Computed values

Al2O3 (C2/m) was studied in r²SCAN, where its m_e* equals 0.41 m₀.
Within r²SCAN, Pb2NbO2(SeO3)2Cl (P21) is found to have a m_e* of 1.70 m₀.
Li2EuGeSe3S (Cm) was studied in r²SCAN, where its m_e* equals 0.48 m₀.
K2SnBr6 (P4/mnc) was studied in r2SCAN+rVV10, where its m_e* equals 0.50 m₀.
Within r2SCAN+rVV10, C16H26N2O7 (P1) is found to have a m_e* of 23.00 m₀.
AgFeBrCl3 (P1) was studied in r2SCAN+U+rVV10, where its m_e* equals 10.00 m₀.
Within r2SCAN+rVV10, In2Te5(II) (C2/c) is found to have a m_e* of 0.56 m₀.
CuZn3W4O16 (P2) was studied in r²SCAN, where its m_e* equals 4.10 m₀.
Sr3(SH)4S (P-3m1) was studied in r2SCAN+rVV10, where its m_e* equals 0.86 m₀.
MgVSiO5 (Cc) was studied in r2SCAN+U, where its m_e* equals 3.10 m₀.
Within r2SCAN+rVV10, BiPaSe4 (P2/m) is found to have a m_e* of 3.20 m₀.
Within r²SCAN, LaSi3N5 (P212121) is found to have a m_e* of 3.70 m₀.
Within r2SCAN+rVV10, TlPbSCl (P3m1) is found to have a m_e* of 0.32 m₀.
PHF2 (P212121) was studied in r2SCAN+rVV10, where its m_e* equals 0.84 m₀.
Within HSE06 + spin-orbit coupling, AgCuHgSnS4 (I-4) is found to have a m_e* of 0.12 m₀.
Experiment gives SiO2 (amorphous) an electron mass of 0.5 m_e (film, tunnelling effective mass, thermally grown thin oxide, Fowler-Nordheim tunnelling). SiO2 (Imma) was studied in r²SCAN, where its m_e* equals 0.64 m₀.
Within r²SCAN, krieselite (Al2GeO4F2) is found to have a m_e* of 0.46 m₀.
C18H10Cl4N2 (P-1) was studied in r2SCAN+rVV10, where its m_e* equals 3.00 m₀.
Within r2SCAN+rVV10, scheelite-type NH4ReO4 is found to have a m_e* of 3.30 m₀.
C8H12N2S4 (P21/c) was studied in r2SCAN+rVV10, where its m_e* equals 3.10 m₀.
Ca3C3Se (P3m1) was studied in r²SCAN, where its m_e* equals 1.40 m₀.
Within r²SCAN, Na4Tb3ScS8 (R-3m) is found to have a m_e* of 0.76 m₀.
NaBaMnCl6 (C2) was studied in r2SCAN+U+rVV10, where its m_e* equals 7.10 m₀.
Within r2SCAN+U, BaIn2TiF8 (P2/m) is found to have a m_e* of 3.80 m₀.
Within r2SCAN+rVV10, SrLaAgSe3 (Pnma) is found to have a m_e* of 0.88 m₀.
(C8H14N2)Br2 (P-1) was studied in r2SCAN+rVV10, where its m_e* equals 2.70 m₀.
Within r2SCAN+rVV10, Nb3TeBr3Cl4 (P3m1) is found to have a m_e* of 2.90 m₀.
Within r2SCAN+rVV10, BaAg2SiSe3S (P1) is found to have a m_e* of 0.24 m₀.
Sr3CoRu2O9 (P-3m1) was studied in r2SCAN+U, where its m_e* equals 4.40 m₀.
Within r²SCAN, Sr2AcPaN4 (P2/m) is found to have a m_e* of 0.53 m₀.
Within HSE06 + spin-orbit coupling, Cu2CdSnTeSe3 (Cm) is found to have a m_e* of 0.09 m₀.
Within r2SCAN+rVV10, C10H14O2 (P21/c) is found to have a m_e* of 2.20 m₀.